ferroelectric o-phase (Pca21) Hf<sub>0.5</sub>Zr<sub>0.5</sub>O<sub>2</sub> (001) layer between two grounded O-terminated RuO<sub>2</sub> (100) contacts, 8 cation planes thick, ordered alloy, rutile RuO2 strained to fit the film, abrupt single-domain model, polarization counted from cubic fluorite, with 1/2 O added for each outermost cation at its top interface, polarized away from the top interface, at the interface that the polarization points away from | r2SCAN+rVV10 (remark: not checked against measurements; the film became distorted at an interface; the film reconstructed here) | O(film)–O(electrode) contacts per unit interface area 3.8 per nm² | closest-contact distance d<sub>min</sub> from film-side O to electrode-side O 1.41 Å | mean interatomic distance for film–electrode O···O contacts 1.42 Å | N<sub>contacts</sub>/A for O(film)–Ru(electrode) 7.6 per nm² | length of the shortest contact between oxygen in the film and ruthenium in the electrode 1.78 Å | average O–Ru contact length (O in the film, Ru in the electrode) 1.91 Å